DFT results

According to DFT-PBEsol, Fe1 S1 Te1 [Pmn21, no. 31] (+6.75% shear deformation between [001] and [100]) (remark: without LO-TO splitting) has a highest phonon wavenumber at q = 0 (without LO–TO splitting) of 366 cm-1.

According to SevenNet-l3i5 (machine-learned potential), SrSnZr2O6 (strontium tin zirconium oxide) [Pmm2, no. 25] (remark: without LO-TO splitting) has a highest phonon wavenumber at q = 0 (without LO–TO splitting) of 690 cm-1.

According to MACE-MPA-0 (machine-learned potential), VSi4C5 [Imm2] (remark: without LO-TO splitting) has a highest phonon wavenumber at q = 0 (without LO–TO splitting) of 764 cm-1.

According to PET-OMat-S (machine-learned potential), TiHf2Si6 (titanium hafnium silicide) [C222, no. 21] (remark: without LO-TO splitting) has a highest phonon wavenumber at q = 0 (without LO–TO splitting) of 359 cm-1.

According to MACE-MPA-0 (machine-learned potential), As1 Ga2 In1 P2 [P3m1, no. 156] (remark: without LO-TO splitting) has a highest phonon wavenumber at q = 0 (without LO–TO splitting) of 350 cm-1.

At the DFT-PBEsol level, stannic selenide [P42/mnm, no. 136] (remark: without LO-TO splitting) shows a highest phonon wavenumber at q = 0 (without LO–TO splitting) of 204 cm-1.

According to rev-vdW-DF2, α′-Ag3In (remark: without LO-TO splitting) has a highest phonon wavenumber at q = 0 (without LO–TO splitting) of 150 cm-1.

According to DFT (LDA), Ge1 Se1 Sn1 Te1 [P-6m2, no. 187] (remark: without LO-TO splitting) has a highest phonon wavenumber at q = 0 (without LO–TO splitting) of 232 cm-1.